DFT results

Rh2SrSiGe (Cmme, no. 67), As_Si defect, on 1 of 6 sublattice sites by r²SCAN+SOC → mean density of states in a window of roughly ±0.4 eV centred on EF 0.514 states/eV per atom
TiWSi3C5 (P3m1, no. 156), N_C defect (next to 1 Si and 3 Ti), on 1 of 20 sublattice sites by GAM (remark: doubtful: the cells may differ in a second way, such as a distortion that only some of them made, so their differences needn't come from the stated change) → mean density of states in a window of roughly ±0.4 eV centred on EF 0.287 states/eV per atom
intermetallic Au5Ag4Zn4 (P-1, no. 2), V_Au^0 defect (next to 8 Au and 4 Zn), 26 atoms/cell by SOGGA11 → mean density of states in a window of roughly ±0.4 eV centred on EF 0.312 states/eV per atom
intermetallic TiV7 (R-3m, no. 166), Ta_Ti defect, on 1 of 4 sublattice sites by LDA → mean density of states in a window of roughly ±0.4 eV centred on EF 1.634 states/eV per atom
intermetallic Pt2Cu3Zn3 (Pmmm, no. 47), Cu_Pt^0 defect, 32 atoms/cell by PBEsol → mean density of states in a window of roughly ±0.4 eV centred on EF 0.315 states/eV per atom
intermetallic Ta3Ir5 (Cmmm, no. 65) by HSE06 → mean density of states in a window of roughly ±0.4 eV centred on EF 0.483 states/eV per atom
intermetallic Li2RhGa (F-43m, no. 216), V_Li^0 defect (next to 4 Ga and 4 Li), 32 atoms/cell by SCAN+rVV10 (remark: doubtful: the cell isn't fully relaxed) → mean density of states in a window of roughly ±0.4 eV centred on EF 0.309 states/eV per atom
intermetallic Y2AuIn8 (Cmmm, no. 65), La_Y defect, on 1 of 6 sublattice sites by HSE06 → mean density of states in a window of roughly ±0.4 eV centred on EF 0.348 states/eV per atom
Sr3Pd4Sb4 (Pmmm), neutral Sb-on-Pd antisite (site 2 of 3), 33-atom cell by PBEsol → mean density of states in a window of roughly ±0.4 eV centred on EF 0.381 states/eV per atom
hafnium titanium nitride Hf6TiN7 (R-3m, no. 166), Se_N defect (site 1 of 4), with 4.76% selenium by SOGGA11 → mean density of states in a window of roughly ±0.4 eV centred on EF 0.338 states/eV per atom
Pd3Ag2Sn (P2/m), Zn substituting for Pd (next to 6 Ag, 4 Pd and 2 Sn), 1 in 12 by PBEsol → mean density of states in a window of roughly ±0.4 eV centred on EF 0.350 states/eV per atom
Co3AuSb12 (R-3), neutral Co-on-Sb antisite (next to 2 Co), 32-atom cell by MS-B86bl → mean density of states in a window of roughly ±0.4 eV centred on EF 0.348 states/eV per atom, spin polarisation of the electronic states near the Fermi level -0.60 %, total spin magnetic moment of the cell 2.314 Bohr magnetons, maximum spin magnetic moment on a single atom 1.946 Bohr magnetons